- Ge-I, complex formed by the F interstitial and substitutional Ga, charge 0, at the measured lattice, C1 point symmetry with approximate Cs: DFT (r2SCAN) bond length F-Ge (at the defect, 64-site cell, one k-point) 1.862 Å, net spin moment 0 μB